Relaxed structures from a DFT study of AlEt3 adsorbed on W(110), with half a layer of O in threefold hollows (2×1)

They can include metastable forms and reference structures, such as a clean host or a free molecule. Learned potentials proposed many of the starting structures, and made any amorphous part.

A slab (AlC6H15O8W64), relaxed in r2SCAN+rVV10 with the first 32 atoms held:
94
Lattice="10.9511 0 0 -3.6504 10.3248 0 0 0 29" pbc="T T F"
W 0.913 1.291 5
W 3.65 1.291 5
W 6.388 1.291 5
W 9.126 1.291 5
W 0 3.872 5
W 2.738 3.872 5
W 5.476 3.872 5
W 8.213 3.872 5
W -0.913 6.453 5
W 1.825 6.453 5
W 4.563 6.453 5
W 7.301 6.453 5
W -1.825 9.034 5
W 0.913 9.034 5
W 3.65 9.034 5
W 6.388 9.034 5
W 0 0 7.235
W 2.738 0 7.235
W 5.476 0 7.235
W 8.213 0 7.235
W -0.913 2.581 7.235
W 1.825 2.581 7.235
W 4.563 2.581 7.235
W 7.301 2.581 7.235
W -1.825 5.162 7.235
W 0.913 5.162 7.235
W 3.65 5.162 7.235
W 6.388 5.162 7.235
W -2.738 7.744 7.235
W 0 7.744 7.235
W 2.738 7.744 7.235
W 5.476 7.744 7.235
W 9.111 1.316 9.448
W 6.375 9.053 9.448
W 0.905 1.3 9.497
W 3.635 1.298 9.456
W 6.38 1.304 9.496
W -0.012 3.88 9.493
W 2.718 3.875 9.454
W 5.463 3.885 9.503
W 8.189 3.889 9.46
W -0.92 6.459 9.495
W 1.815 6.47 9.475
W 4.539 6.475 9.513
W 7.28 6.464 9.457
W -1.83 9.042 9.493
W 0.917 9.034 9.477
W 3.644 9.047 9.506
W 5.391 0.088 11.645
W 3.512 5.209 11.632
W 10.866 0.085 11.652
W 1.842 2.542 11.712
W 7.306 2.572 11.713
W 4.465 2.651 11.669
W 9.932 2.665 11.654
W 0.907 5.117 11.703
W 6.386 5.149 11.727
W 9.004 5.242 11.664
W -0.014 7.702 11.691
W 5.491 7.749 11.682
W 8.1 7.831 11.657
W -0.885 10.293 11.712
W 4.585 10.318 11.688
W 2.631 7.756 11.859
O 6.83 0.914 12.847
O 0.418 3.47 12.849
O 1.337 0.898 12.852
O 5.88 3.493 12.863
O -0.5 6.045 12.853
O 4.98 6.088 12.947
O -1.392 8.637 12.85
O 4.233 8.749 12.894
H 1.57 8.019 13.492
C 2.237 7.496 14.275
H 2.977 4.036 14.417
H 7.151 7.168 14.419
Al 4.049 6.426 14.557
H 1.529 6.723 14.594
H 3.028 9.396 15.004
C 3.424 4.66 15.206
H 5.331 3.591 15.274
C 2.347 8.61 15.329
C 6.805 6.929 15.434
H 5.304 8.486 15.486
H 1.368 9.059 15.526
H 6.91 5.846 15.55
C 5.364 7.405 15.656
C 4.508 3.858 15.94
H 2.586 4.858 15.89
H 7.517 7.401 16.118
H 2.722 8.22 16.278
H 4.118 2.926 16.363
H 5.096 7.259 16.711
H 4.935 4.432 16.767

A slab (AlC6H15O8W64), relaxed in r2SCAN+rVV10 with the first 32 atoms held:
94
Lattice="10.9511 0 0 -3.6504 10.3248 0 0 0 29" pbc="T T F"
W 0.913 1.291 5
W 3.65 1.291 5
W 6.388 1.291 5
W 9.126 1.291 5
W 0 3.872 5
W 2.738 3.872 5
W 5.476 3.872 5
W 8.213 3.872 5
W -0.913 6.453 5
W 1.825 6.453 5
W 4.563 6.453 5
W 7.301 6.453 5
W -1.825 9.034 5
W 0.913 9.034 5
W 3.65 9.034 5
W 6.388 9.034 5
W 0 0 7.235
W 2.738 0 7.235
W 5.476 0 7.235
W 8.213 0 7.235
W -0.913 2.581 7.235
W 1.825 2.581 7.235
W 4.563 2.581 7.235
W 7.301 2.581 7.235
W -1.825 5.162 7.235
W 0.913 5.162 7.235
W 3.65 5.162 7.235
W 6.388 5.162 7.235
W -2.738 7.744 7.235
W 0 7.744 7.235
W 2.738 7.744 7.235
W 5.476 7.744 7.235
W 0.905 1.3 9.497
W 3.635 1.304 9.463
W 6.377 1.303 9.499
W 9.109 1.305 9.453
W -0.008 3.881 9.497
W 2.722 3.882 9.463
W 5.464 3.885 9.505
W 8.194 3.885 9.457
W -0.923 6.463 9.499
W 1.808 6.466 9.462
W 4.554 6.465 9.507
W 7.283 6.468 9.458
W -1.833 9.043 9.502
W 0.898 9.043 9.463
W 3.639 9.044 9.5
W 6.372 9.048 9.459
W 5.379 0.082 11.658
W 10.852 0.082 11.655
W 1.826 2.549 11.707
W 4.455 2.646 11.692
W 7.316 2.559 11.706
W 9.932 2.663 11.66
W 0.922 5.13 11.712
W 6.402 5.139 11.707
W 3.526 5.233 11.651
W 9.02 5.245 11.658
W 0.005 7.712 11.71
W 5.486 7.726 11.705
W 2.628 7.812 11.692
W 8.105 7.821 11.679
W -0.895 10.295 11.712
W 4.58 10.304 11.705
O 5.931 3.504 12.849
O 4.107 8.68 12.842
O 1.34 0.903 12.852
O 6.815 0.908 12.851
O 0.417 3.481 12.853
O -0.489 6.064 12.857
O 5 6.058 12.942
O -1.394 8.653 12.856
H 3.723 2.48 13.843
H 2.242 7.298 13.964
H 7.198 7.456 14.143
H 2.527 4.427 14.788
H 7.219 4.888 14.78
Al 4.775 5.771 14.846
C 3.871 2.753 14.918
H 4.906 2.492 15.149
C 7.413 7.017 15.143
C 2.366 7.511 15.058
C 3.544 4.22 15.151
H -2.446 6.957 15.205
H 1.929 8.504 15.208
C 6.703 5.679 15.341
H 4.362 8.302 15.29
H 3.202 2.062 15.441
H 1.712 6.774 15.531
C 3.815 7.382 15.512
H 7.074 7.77 15.86
H 3.45 4.366 16.242
H 6.784 5.382 16.395
H 3.822 7.297 16.608

A slab (AlC6H15O8W64), relaxed in r2SCAN+rVV10 with the first 32 atoms held:
94
Lattice="10.9511 0 0 -3.6504 10.3248 0 0 0 29" pbc="T T F"
W 0.913 1.291 5
W 3.65 1.291 5
W 6.388 1.291 5
W 9.126 1.291 5
W 0 3.872 5
W 2.738 3.872 5
W 5.476 3.872 5
W 8.213 3.872 5
W -0.913 6.453 5
W 1.825 6.453 5
W 4.563 6.453 5
W 7.301 6.453 5
W -1.825 9.034 5
W 0.913 9.034 5
W 3.65 9.034 5
W 6.388 9.034 5
W 0 0 7.235
W 2.738 0 7.235
W 5.476 0 7.235
W 8.213 0 7.235
W -0.913 2.581 7.235
W 1.825 2.581 7.235
W 4.563 2.581 7.235
W 7.301 2.581 7.235
W -1.825 5.162 7.235
W 0.913 5.162 7.235
W 3.65 5.162 7.235
W 6.388 5.162 7.235
W -2.738 7.744 7.235
W 0 7.744 7.235
W 2.738 7.744 7.235
W 5.476 7.744 7.235
W 9.108 1.317 9.447
W 6.377 9.057 9.441
W 0.906 1.301 9.494
W 3.634 1.296 9.45
W 6.377 1.304 9.495
W -0.013 3.88 9.491
W 2.721 3.881 9.464
W 5.46 3.888 9.504
W 8.186 3.887 9.458
W -0.92 6.459 9.492
W 1.821 6.465 9.486
W 4.538 6.474 9.528
W 7.279 6.465 9.454
W -1.83 9.042 9.488
W 0.919 9.032 9.475
W 3.644 9.044 9.508
W 5.392 0.085 11.642
W 10.868 0.087 11.647
W 8.11 7.838 11.644
W 8.238 -0.001 11.683
W 1.831 2.533 11.697
W 4.467 2.632 11.655
W 7.303 2.573 11.714
W 9.926 2.666 11.652
W 0.889 5.114 11.702
W 6.384 5.148 11.721
W 3.485 5.18 11.701
W 8.992 5.24 11.66
W -0.011 7.695 11.69
W 5.511 7.76 11.675
W -0.884 10.289 11.707
W 2.623 7.757 11.88
O 1.34 0.891 12.849
O 6.831 0.909 12.848
O 0.417 3.463 12.85
O 5.876 3.487 12.864
O -0.515 6.038 12.851
O -1.385 8.632 12.852
O 4.258 8.754 12.887
O 5.049 6.157 12.954
H 1.739 8.397 13.581
H 3.209 3.892 13.65
C 2.33 7.74 14.306
Al 3.924 6.384 14.438
C 3.221 4.516 14.58
H 6.582 8.084 14.731
H 0.704 6.353 14.796
H 2.909 8.533 14.8
H 2.167 4.508 14.874
H 5.126 3.696 15.289
C 1.281 7.154 15.253
H 5.326 9.14 15.353
C 4.077 3.726 15.587
H 0.577 7.923 15.586
C 5.929 8.261 15.595
H 3.733 2.692 15.688
C 5.062 7.034 15.904
H 5.711 6.196 16.19
H 1.759 6.749 16.151
H 6.581 8.531 16.431
H 4.031 4.189 16.576
H 4.448 7.232 16.792

A slab (AlC6H15O8W64), relaxed in r2SCAN+rVV10 with the first 32 atoms held:
94
Lattice="10.9511 0 0 -3.6504 10.3248 0 0 0 29" pbc="T T F"
W 0.913 1.291 5
W 3.65 1.291 5
W 6.388 1.291 5
W 9.126 1.291 5
W 0 3.872 5
W 2.738 3.872 5
W 5.476 3.872 5
W 8.213 3.872 5
W -0.913 6.453 5
W 1.825 6.453 5
W 4.563 6.453 5
W 7.301 6.453 5
W -1.825 9.034 5
W 0.913 9.034 5
W 3.65 9.034 5
W 6.388 9.034 5
W 0 0 7.235
W 2.738 0 7.235
W 5.476 0 7.235
W 8.213 0 7.235
W -0.913 2.581 7.235
W 1.825 2.581 7.235
W 4.563 2.581 7.235
W 7.301 2.581 7.235
W -1.825 5.162 7.235
W 0.913 5.162 7.235
W 3.65 5.162 7.235
W 6.388 5.162 7.235
W -2.738 7.744 7.235
W 0 7.744 7.235
W 2.738 7.744 7.235
W 5.476 7.744 7.235
W 0.903 1.302 9.499
W 3.631 1.302 9.46
W 6.379 1.3 9.498
W 9.107 1.303 9.457
W -0.009 3.882 9.498
W 2.722 3.885 9.466
W 5.465 3.884 9.501
W 8.196 3.883 9.458
W -0.923 6.462 9.503
W 1.808 6.463 9.459
W 4.555 6.461 9.51
W 7.283 6.465 9.461
W -1.836 9.045 9.502
W 0.895 9.046 9.459
W 3.644 9.044 9.496
W 6.372 9.047 9.457
W 5.374 0.086 11.661
W 10.854 0.086 11.657
W 1.837 2.551 11.717
W 7.314 2.554 11.708
W 4.463 2.656 11.662
W 9.937 2.664 11.657
W 0.92 5.134 11.709
W 6.401 5.137 11.702
W 3.525 5.239 11.681
W 9.014 5.242 11.677
W 0.019 7.716 11.716
W 5.501 7.739 11.715
W 2.64 7.819 11.653
W 8.123 7.827 11.665
W -0.894 10.297 11.718
W 4.578 10.303 11.714
O 5.902 3.483 12.844
O 4.061 8.651 12.84
O 1.336 0.904 12.855
O 6.812 0.907 12.852
O 0.423 3.486 12.855
O -0.48 6.071 12.856
O 5.038 6.07 12.944
O -1.396 8.652 12.86
H 2.79 5.072 14.009
H 5.928 10.075 14.025
H 8.118 4.779 14.1
H 7.49 8.173 14.528
Al 5.372 6.524 14.794
H 2.974 7.465 15.025
C 6.495 8.196 14.989
C 5.965 9.621 15.033
C 2.73 5.318 15.099
C 7.968 4.991 15.177
H 6.018 4.071 15.326
H 1.654 5.367 15.299
H 8.479 5.939 15.368
C 3.496 6.591 15.436
H 4.945 9.68 15.421
C 6.48 5.044 15.522
H 3.132 4.438 15.608
H 6.599 10.29 15.624
H 8.516 4.205 15.706
H 6.715 7.896 16.033
H 3.487 6.729 16.525
H 6.389 5.189 16.611

A slab (AlC6H15O8W64), relaxed in r2SCAN+rVV10 with the first 32 atoms held:
94
Lattice="10.9511 0 0 -3.6504 10.3248 0 0 0 29" pbc="T T F"
W 0.913 1.291 5
W 3.65 1.291 5
W 6.388 1.291 5
W 9.126 1.291 5
W 0 3.872 5
W 2.738 3.872 5
W 5.476 3.872 5
W 8.213 3.872 5
W -0.913 6.453 5
W 1.825 6.453 5
W 4.563 6.453 5
W 7.301 6.453 5
W -1.825 9.034 5
W 0.913 9.034 5
W 3.65 9.034 5
W 6.388 9.034 5
W 0 0 7.235
W 2.738 0 7.235
W 5.476 0 7.235
W 8.213 0 7.235
W -0.913 2.581 7.235
W 1.825 2.581 7.235
W 4.563 2.581 7.235
W 7.301 2.581 7.235
W -1.825 5.162 7.235
W 0.913 5.162 7.235
W 3.65 5.162 7.235
W 6.388 5.162 7.235
W -2.738 7.744 7.235
W 0 7.744 7.235
W 2.738 7.744 7.235
W 5.476 7.744 7.235
W 3.64 1.315 9.438
W 1.801 6.454 9.447
W 0.897 9.044 9.445
W 0.915 1.307 9.5
W 6.389 1.293 9.491
W 9.119 1.291 9.476
W -0.016 3.881 9.497
W 2.717 3.887 9.463
W 5.466 3.882 9.494
W 8.195 3.879 9.453
W -0.933 6.472 9.508
W 4.553 6.458 9.49
W 7.293 6.473 9.479
W 3.64 9.032 9.482
W 6.383 9.039 9.484
W -1.843 9.055 9.52
W 5.401 0.102 11.634
W 2.615 7.824 11.637
W 2.78 0.011 11.655
W 10.827 0.059 11.743
W 1.823 2.532 11.709
W 7.306 2.56 11.699
W 4.461 2.664 11.659
W 9.942 2.691 11.656
W 0.923 5.141 11.711
W 6.401 5.121 11.696
W 3.543 5.235 11.66
W 9.028 5.23 11.659
W 0.027 7.72 11.702
W 5.442 7.69 11.69
W 4.584 10.312 11.747
W 8.049 7.835 11.837
O 6.785 0.925 12.864
O 0.47 3.503 12.856
O 5.895 3.477 12.851
O 4.991 6.039 12.851
O -0.49 6.063 12.864
O 4.043 8.572 12.861
O 1.451 0.782 13.034
O -1.071 8.792 13.027
H 7.809 6.645 13.678
H 8.61 0.039 13.838
C 9.69 0.296 13.753
H 9.287 2.419 14.106
Al -2.356 9.495 14.106
C 7.819 7.566 14.313
H 6.383 9.764 14.356
C 9.834 1.58 14.569
H -0.081 1.897 14.679
H 5.671 7.673 14.728
H -2.197 7.37 14.868
C 6.612 7.492 15.248
H 9.397 1.461 15.565
H 6.531 6.508 15.717
H 2.348 0.668 15.796
C -1.956 10.118 15.915
H 6.693 8.23 16.051
H 0.794 0.178 16.406
H -0.371 8.672 16.351
C -1.275 9.078 16.813
H -1.934 8.231 17.023
H -0.981 9.499 17.777

A slab (AlC6H15O8W64), relaxed in r2SCAN+rVV10 with the first 32 atoms held:
94
Lattice="10.9511 0 0 -3.6504 10.3248 0 0 0 29" pbc="T T F"
W 0.913 1.291 5
W 3.65 1.291 5
W 6.388 1.291 5
W 9.126 1.291 5
W 0 3.872 5
W 2.738 3.872 5
W 5.476 3.872 5
W 8.213 3.872 5
W -0.913 6.453 5
W 1.825 6.453 5
W 4.563 6.453 5
W 7.301 6.453 5
W -1.825 9.034 5
W 0.913 9.034 5
W 3.65 9.034 5
W 6.388 9.034 5
W 0 0 7.235
W 2.738 0 7.235
W 5.476 0 7.235
W 8.213 0 7.235
W -0.913 2.581 7.235
W 1.825 2.581 7.235
W 4.563 2.581 7.235
W 7.301 2.581 7.235
W -1.825 5.162 7.235
W 0.913 5.162 7.235
W 3.65 5.162 7.235
W 6.388 5.162 7.235
W -2.738 7.744 7.235
W 0 7.744 7.235
W 2.738 7.744 7.235
W 5.476 7.744 7.235
W 0.895 9.047 9.449
W 6.371 9.046 9.447
W 0.9 1.294 9.495
W 3.636 1.307 9.476
W 6.371 1.313 9.504
W 9.107 1.3 9.457
W -0.002 3.873 9.496
W 2.732 3.87 9.486
W 5.475 3.887 9.513
W 8.195 3.886 9.459
W -0.922 6.46 9.495
W 1.808 6.463 9.45
W 4.553 6.458 9.498
W 7.287 6.47 9.456
W -1.832 9.04 9.493
W 3.641 9.045 9.494
W 3.536 5.272 11.645
W 2.629 7.831 11.627
W 5.387 0.079 11.652
W 10.851 0.093 11.658
W 7.303 2.565 11.714
W 9.941 2.665 11.657
W 0.92 5.133 11.704
W 6.401 5.149 11.727
W 9.017 5.244 11.653
W 0.024 7.713 11.698
W 5.497 7.747 11.656
W 8.11 7.832 11.671
W -0.906 10.291 11.7
W 4.567 10.294 11.715
W 1.863 2.566 11.765
W 4.449 2.624 11.788
O -0.486 6.067 12.844
O -1.378 8.645 12.847
O 1.322 0.851 12.872
O 6.832 0.906 12.869
O 0.389 3.5 12.86
O 5.976 3.528 12.901
O 5.011 6.1 12.987
O 4.138 8.537 13.022
C 3.367 2.896 13.757
H 2.279 2.923 13.95
H 3.687 3.892 14.093
Al 4.403 7.243 14.372
H 3.499 0.847 14.512
H 2.17 5.898 14.548
H 7.665 7.277 14.48
H 1.4 8.315 14.451
H 5.032 1.728 14.588
H 7.231 8.986 14.563
C 3.95 1.827 14.693
C 2.679 6.672 15.138
C 7.242 8.052 15.134
C 1.703 7.832 15.39
C 5.846 7.669 15.624
H 3.745 2.095 15.735
H 0.784 7.505 15.884
H 7.96 8.19 15.949
H 2.151 8.615 16.009
H 2.916 6.188 16.096
H 5.92 6.783 16.272
H 5.463 8.457 16.288

A slab (AlC6H15O8W64), relaxed in r2SCAN+rVV10 with the first 32 atoms held:
94
Lattice="10.9511 0 0 -3.6504 10.3248 0 0 0 29" pbc="T T F"
W 0.913 1.291 5
W 3.65 1.291 5
W 6.388 1.291 5
W 9.126 1.291 5
W 0 3.872 5
W 2.738 3.872 5
W 5.476 3.872 5
W 8.213 3.872 5
W -0.913 6.453 5
W 1.825 6.453 5
W 4.563 6.453 5
W 7.301 6.453 5
W -1.825 9.034 5
W 0.913 9.034 5
W 3.65 9.034 5
W 6.388 9.034 5
W 0 0 7.235
W 2.738 0 7.235
W 5.476 0 7.235
W 8.213 0 7.235
W -0.913 2.581 7.235
W 1.825 2.581 7.235
W 4.563 2.581 7.235
W 7.301 2.581 7.235
W -1.825 5.162 7.235
W 0.913 5.162 7.235
W 3.65 5.162 7.235
W 6.388 5.162 7.235
W -2.738 7.744 7.235
W 0 7.744 7.235
W 2.738 7.744 7.235
W 5.476 7.744 7.235
W 0.904 1.296 9.492
W 3.635 1.3 9.456
W 6.378 1.3 9.496
W 9.104 1.304 9.452
W -0.014 3.877 9.495
W 2.721 3.891 9.469
W 5.462 3.892 9.503
W 8.196 3.887 9.453
W -0.915 6.456 9.502
W 1.814 6.454 9.489
W 4.561 6.463 9.506
W 7.289 6.465 9.46
W -1.835 9.046 9.501
W 0.892 9.044 9.457
W 3.638 9.041 9.495
W 6.373 9.05 9.454
W 10.831 0.079 11.642
W 9.923 2.678 11.629
W 5.37 0.079 11.663
W 1.832 2.563 11.656
W 7.31 2.558 11.706
W 4.455 2.675 11.66
W 6.402 5.146 11.711
W 9.048 5.251 11.664
W -0.004 7.724 11.712
W 5.495 7.712 11.699
W 8.114 7.829 11.66
W 2.63 7.858 11.655
W -0.896 10.31 11.727
W 4.578 10.305 11.701
W 0.945 5.144 11.789
W 3.535 5.204 11.775
O 4.109 8.673 12.839
O 6.809 0.903 12.851
O 5.902 3.485 12.86
O -0.483 6.091 12.889
O 5.05 6.101 12.888
O -1.397 8.661 12.861
O 1.324 0.895 12.961
O 0.443 3.304 13.032
C 2.402 5.469 13.742
H 1.467 4.966 14.025
H 3.15 4.728 14.079
H 1.874 7.554 14.177
Al 0.794 2.026 14.38
H 6.375 9.706 14.393
C 2.507 6.742 14.573
H 3.529 7.112 14.619
H 9.209 1.783 14.705
H 3.266 2.648 14.723
C 10.093 1.406 15.235
H 2.993 0.197 15.318
C 2.453 2.321 15.384
C 6.343 10.204 15.371
H 2.152 6.568 15.594
H 5.41 9.886 15.846
H 7.17 9.79 15.954
C 2.863 0.997 16.055
H 2.353 3.108 16.141
H 10.041 1.861 16.233
H 3.807 1.083 16.601
H 2.108 0.655 16.768

A slab (AlC6H15O8W64), relaxed in rev-vdW-DF2 with the first 32 atoms held:
94
Lattice="10.9873 0 0 -3.6624 10.3589 0 0 0 29.0957" pbc="T T F"
W 0.916 1.295 5.017
W 3.662 1.295 5.017
W 6.409 1.295 5.017
W 9.156 1.295 5.017
W 0 3.885 5.017
W 2.747 3.885 5.017
W 5.494 3.885 5.017
W 8.24 3.885 5.017
W -0.916 6.474 5.017
W 1.831 6.474 5.017
W 4.578 6.474 5.017
W 7.325 6.474 5.017
W -1.831 9.064 5.017
W 0.916 9.064 5.017
W 3.662 9.064 5.017
W 6.409 9.064 5.017
W 0 0 7.259
W 2.747 0 7.259
W 5.494 0 7.259
W 8.24 0 7.259
W -0.916 2.59 7.259
W 1.831 2.59 7.259
W 4.578 2.59 7.259
W 7.325 2.59 7.259
W -1.831 5.179 7.259
W 0.916 5.179 7.259
W 3.662 5.179 7.259
W 6.409 5.179 7.259
W -2.747 7.77 7.259
W 0 7.77 7.259
W 2.747 7.77 7.259
W 5.494 7.77 7.259
W 0.907 1.304 9.526
W 3.646 1.304 9.485
W 6.4 1.309 9.525
W 9.14 1.322 9.477
W -0.012 3.893 9.522
W 2.726 3.888 9.483
W 5.479 3.897 9.533
W 8.215 3.904 9.489
W -0.924 6.48 9.523
W 1.82 6.492 9.503
W 4.554 6.496 9.54
W 7.302 6.487 9.486
W -1.837 9.072 9.523
W 0.92 9.066 9.505
W 3.654 9.075 9.536
W 6.395 9.084 9.477
W 5.405 0.092 11.683
W 10.897 0.093 11.688
W 1.843 2.555 11.745
W 7.325 2.584 11.745
W 4.474 2.666 11.705
W 9.961 2.679 11.692
W 0.904 5.139 11.736
W 3.521 5.234 11.669
W 9.029 5.266 11.701
W -0.022 7.73 11.72
W 5.502 7.776 11.713
W 8.121 7.863 11.696
W -0.893 10.332 11.745
W 4.595 10.356 11.72
W 6.402 5.17 11.759
W 2.634 7.786 11.898
O 1.345 0.904 12.896
O 6.854 0.921 12.893
O 0.421 3.486 12.895
O 5.903 3.507 12.907
O -0.502 6.069 12.899
O -1.397 8.67 12.895
O 4.245 8.781 12.936
O 5.002 6.11 12.989
H 1.571 8.039 13.541
C 2.242 7.524 14.337
H 2.992 4.037 14.447
H 7.181 7.106 14.5
Al 4.056 6.438 14.619
H 1.532 6.741 14.657
H 3.031 9.438 15.067
H 5.349 3.588 15.335
C 3.43 4.655 15.256
C 2.339 8.647 15.386
C 6.823 6.934 15.533
H 5.329 8.512 15.507
H 1.35 9.104 15.566
H 6.924 5.853 15.723
C 5.381 7.43 15.717
H 2.577 4.852 15.935
C 4.507 3.844 15.996
H 7.537 7.451 16.197
H 4.109 2.898 16.399
H 2.697 8.26 16.352
H 4.921 4.409 16.847
H 5.088 7.317 16.778

A slab (AlC6H15O8W64), relaxed in vdW-DF2 with the first 32 atoms held:
94
Lattice="11.2424 0 0 -3.7475 10.5994 0 0 0 29.7714" pbc="T T F"
W 0.937 1.325 5.133
W 3.747 1.325 5.133
W 6.558 1.325 5.133
W 9.369 1.325 5.133
W 0 3.975 5.133
W 2.811 3.975 5.133
W 5.622 3.975 5.133
W 8.431 3.975 5.133
W -0.937 6.625 5.133
W 1.873 6.625 5.133
W 4.684 6.625 5.133
W 7.495 6.625 5.133
W -1.874 9.274 5.133
W 0.937 9.274 5.133
W 3.747 9.274 5.133
W 6.558 9.274 5.133
W 0 0 7.428
W 2.811 0 7.428
W 5.622 0 7.428
W 8.431 0 7.428
W -0.937 2.65 7.428
W 1.873 2.65 7.428
W 4.684 2.65 7.428
W 7.495 2.65 7.428
W -1.874 5.299 7.428
W 0.937 5.299 7.428
W 3.747 5.299 7.428
W 6.558 5.299 7.428
W -2.811 7.95 7.428
W 0 7.95 7.428
W 2.811 7.95 7.428
W 5.622 7.95 7.428
W 3.73 1.336 9.712
W 9.352 1.344 9.702
W 2.79 3.984 9.708
W 8.409 3.991 9.711
W 1.855 6.64 9.713
W 7.473 6.638 9.712
W 0.923 9.285 9.717
W 6.541 9.289 9.708
W 0.93 1.334 9.753
W 6.551 1.336 9.752
W -0.008 3.984 9.752
W 5.61 3.988 9.758
W -0.945 6.634 9.752
W 4.678 6.636 9.76
W -1.88 9.283 9.755
W 3.738 9.285 9.753
W 5.509 0.087 11.975
W 11.132 0.091 11.967
W 1.904 2.611 12.029
W 7.523 2.626 12.02
W 4.57 2.732 11.978
W 10.189 2.74 11.971
W 0.963 5.259 12.02
W 6.574 5.278 12.041
W 3.616 5.375 11.95
W 9.239 5.39 11.973
W 0.018 7.911 12.024
W 5.644 7.921 12.013
W 2.682 8.016 12.007
W 8.308 8.039 11.98
W -0.901 10.565 12.03
W 4.721 10.578 12.01
O 1.375 0.92 13.177
O 7.005 0.929 13.168
O 0.434 3.568 13.174
O 6.062 3.567 13.171
O -0.499 6.212 13.173
O -1.435 8.87 13.178
O 4.239 8.926 13.161
O 5.114 6.203 13.305
H 2.543 7.389 14.232
H 7.923 6.707 14.876
H 4.175 3.869 15.242
Al 4.727 6.384 15.304
C 2.846 7.183 15.293
H 6.121 8.556 15.272
H 2.109 6.434 15.617
H 6.726 3.777 15.657
H 3.308 9.283 15.736
C 7.644 7.11 15.86
C 6.186 7.639 15.878
C 4.671 4.499 15.997
H 8.38 7.888 16.094
C 2.658 8.486 16.105
H 1.626 8.853 16.082
C 5.985 3.819 16.46
H 7.784 6.297 16.576
H 5.82 2.79 16.799
H 3.967 4.523 16.843
H 5.945 7.967 16.899
H 2.914 8.318 17.156
H 6.437 4.364 17.293

A slab (AlC6H15O8W64), relaxed in rev-vdW-DF2 with the first 32 atoms held:
94
Lattice="10.9873 0 0 -3.6624 10.3589 0 0 0 29.0957" pbc="T T F"
W 0.916 1.295 5.017
W 3.662 1.295 5.017
W 6.409 1.295 5.017
W 9.156 1.295 5.017
W 0 3.885 5.017
W 2.747 3.885 5.017
W 5.494 3.885 5.017
W 8.24 3.885 5.017
W -0.916 6.474 5.017
W 1.831 6.474 5.017
W 4.578 6.474 5.017
W 7.325 6.474 5.017
W -1.831 9.064 5.017
W 0.916 9.064 5.017
W 3.662 9.064 5.017
W 6.409 9.064 5.017
W 0 0 7.259
W 2.747 0 7.259
W 5.494 0 7.259
W 8.24 0 7.259
W -0.916 2.59 7.259
W 1.831 2.59 7.259
W 4.578 2.59 7.259
W 7.325 2.59 7.259
W -1.831 5.179 7.259
W 0.916 5.179 7.259
W 3.662 5.179 7.259
W 6.409 5.179 7.259
W -2.747 7.77 7.259
W 0 7.77 7.259
W 2.747 7.77 7.259
W 5.494 7.77 7.259
W 0.903 1.298 9.525
W 3.647 1.312 9.504
W 6.391 1.318 9.533
W 9.137 1.307 9.486
W -0.002 3.885 9.526
W 2.741 3.882 9.515
W 5.494 3.9 9.541
W 8.221 3.901 9.489
W -0.925 6.481 9.523
W 1.812 6.484 9.478
W 4.568 6.48 9.524
W 7.309 6.493 9.486
W -1.839 9.07 9.522
W 0.898 9.078 9.478
W 3.653 9.075 9.522
W 6.392 9.079 9.475
W 5.4 0.087 11.691
W 10.882 0.097 11.694
W 7.322 2.575 11.747
W 9.969 2.682 11.694
W 0.92 5.152 11.736
W 3.547 5.299 11.676
W 9.042 5.269 11.69
W 0.019 7.742 11.729
W 5.51 7.772 11.69
W 2.637 7.865 11.666
W 8.132 7.865 11.704
W -0.915 10.328 11.732
W 4.577 10.329 11.747
W 1.862 2.576 11.8
W 4.462 2.635 11.822
W 6.415 5.17 11.763
O 1.325 0.858 12.915
O 6.859 0.91 12.914
O 0.39 3.512 12.907
O 5.997 3.54 12.946
O -0.485 6.089 12.888
O -1.381 8.675 12.89
O 5.026 6.122 13.034
O 4.153 8.575 13.063
C 3.378 2.893 13.805
H 2.282 2.937 13.997
H 3.713 3.893 14.136
Al 4.415 7.276 14.44
H 1.404 8.372 14.531
H 3.502 0.828 14.551
H 2.167 5.939 14.571
H 7.69 7.317 14.551
H 5.04 1.723 14.664
C 3.946 1.817 14.747
H 7.252 9.036 14.653
C 2.674 6.701 15.191
C 7.262 8.089 15.217
C 1.701 7.862 15.466
C 5.863 7.7 15.703
H 3.716 2.079 15.794
H 0.77 7.525 15.951
H 7.984 8.218 16.042
H 2.908 6.186 16.143
H 2.151 8.633 16.114
H 5.934 6.802 16.348
H 5.468 8.489 16.372
